DFT results

Formula; Symmetry; Method; Remark; Formation energy [eV atom⁻¹]
In₆Ga₆P₉SbAs₂; Pm; r2SCAN; doubtful: it includes the strain energy of another functional's geometry; -0.4